intermetallic RuTi (space group Pm-3m, cubic), Ru-site Ca, chemical potentials bounded by the elemental phases or spontaneous vacancy formation, competing compounds not considered
functional: DFT-r2SCAN
remark: not checked against measurements; may not be converged with the cell's size
Ca impurity formation energy in the Ru-rich limit, referenced to bulk Ca: 4.98 eV
Ca impurity formation energy in the Ti-rich limit, referenced to bulk Ca: 3.28 eV

titanium monocarbide (TiC) (space group Fm-3m, cubic), Ar bound to the C vacancy, Ar coordinated by 6 Ti and 12 C, vacancy formation energy included, Ar referenced to Ar gas and removed C to elemental C
functional: PBEsol on rescaled r2SCAN geometries
remark: not checked against measurements
solution energy without ZPE correction: 5.97 eV
solution energy including r2SCAN zero-point energy: 6.02 eV

K atom inserted into amorphous Cu50Zr50, seeded in the largest open-volume sites and relaxed, site-averaged
functional: DFT-r2SCAN
remark: not checked against measurements; a learned potential made the glass
heat of solution relative to bulk K: 3.72 eV
saddle-point solution energy of the lowest-barrier hop vs. bulk K: 4.66 eV

ScAl (space group Pm-3m), Ge on Sc's site
functional: RPBE on r2SCAN geometries
remark: not checked against measurements
Ge impurity formation energy, referenced to bulk Ge and bulk Sc: 1.25 eV

TaC (space group Fm-3m), Y on Ta's site, rich limits set by the pure elements or spontaneous vacancies, ignoring other compounds
functional: PBEsol on r2SCAN geometries
remark: not checked against measurements
Y impurity formation energy in the Ta-rich limit, referenced to bulk Y: -0.25 eV
Y impurity formation energy in the C-rich limit, referenced to bulk Y: -0.68 eV

molybdenum mononitride (MoN) (space group Pnma, orthorhombic), Mo-site Nb, chemical potentials bounded by the elemental phases or spontaneous vacancy formation, competing compounds not considered
functional: RPBE on r2SCAN geometries
remark: not checked against measurements; the perfect host can distort, which makes this less sure
Nb impurity formation energy in the Mo-rich limit, referenced to bulk Nb: -1.17 eV
Nb impurity formation energy in the N-rich limit, referenced to bulk Nb: -1.61 eV

intermetallic OsAl (space group Pm-3m, cubic), Os-site Ru
functional: RPBE on r2SCAN geometries
remark: not checked against measurements
Ru impurity formation energy, referenced to bulk Ru and bulk Os: -0.53 eV

ZrC (space group Fm-3m), Y on Zr's site
functional: DFT-r2SCAN
remark: not checked against measurements
Y impurity formation energy, referenced to bulk Y and bulk Zr: 1.81 eV